Q: What does HSE06 ΔSCF on r²SCAN+rVV10 geometries give for a C atom (in CHO; bonded to H and O, and to N of the surface) of reacted CO (turned into CH2NO (with NH2 from the slab, on Si)) on SiO<sub>2</sub>(101) (α-cristobalite, 4.9 NH<sub>2</sub> nm⁻²) (surface coverage 0.61 nm⁻²) (remark: not checked against measurements; one of several forms of this termination; the surface is metastable, as it has a lower form; other products may be lower; less sure, as electrons probably drifted into a level that the hole pulls down)?
A: The C 1s binding energy shift relative to C bonded to O in gas-phase CO is -3.98 eV.